Computed values

At the DFT-r2SCAN level, VNbSc$_{2}$O$_{7}$ (Cm, no. 8) (remark: doubtful: the cell and its end members may not have kept one structure) shows a ΔH$_{mix}$ relative to Sc$_{2}$V$_{2}$O$_{7}$ (C2/m) and Sc$_{2}$Nb$_{2}$O$_{7}$ (C2/m) of -60.04 meV atom⁻¹.